Calculated properties

YAl₃Ge₃ (space group R3̄), (0001) face by r2SCAN => surface energy γ 0.91 J/m^2
AgCuZnGeTe₄ (space group I4̄), (213) face by r²SCAN+rVV10 => surface energy γ 0.49 J/m^2
Zn3SeS2 (space group Cc), (13-3) surface by r2SCAN => surface energy γ 0.50 J/m^2
Nb₃Al₂ (space group P4/mbm), (110) face by r2SCAN => surface energy γ 2.56 J/m^2
HfNb5C4 (space group C2/m), (001) surface by r2SCAN => surface energy γ 2.75 J/m^2
antiperovskite K₃AuO, (310) face by r2SCAN => surface energy γ 0.33 J/m^2
Mg2Ga5 (space group I4/mmm), (100) surface by r2SCAN => surface energy γ 0.79 J/m^2
ordered GaSb₀.₁₂₅As₀.₈₇₅ (space group F4̄3m), (100) face by r2SCAN => surface energy γ 0.88 J/m^2
TlCu2Te2 (space group I4/mmm), (001) surface by r²SCAN+rVV10 => surface energy γ 0.36 J/m^2
Nb2Co3Ga (space group P63/mmc), (0001) surface by r2SCAN => surface energy γ 2.39 J/m^2
MgRu₄Si₃ (space group Im3̄m), (100) face by r2SCAN => surface energy γ 2.29 J/m^2
ordered Ge₀.₂₅Si₀.₇₅O₂ (space group P3₂21), (022̄1) face by r2SCAN => surface energy γ 1.60 J/m^2
CsAuTe (space group Pmma), (001) face by r²SCAN+rVV10 => surface energy γ 0.18 J/m^2
NbMo5 (space group Cmmm), (133) surface by r²SCAN+rVV10 => surface energy γ 3.42 J/m^2
BeZnSn₂As₄ (space group I4̄), (102) face by r²SCAN+rVV10 => surface energy γ 0.92 J/m^2
AuSi (space group Pnma), (100) face by r2SCAN => surface energy γ 0.76 J/m^2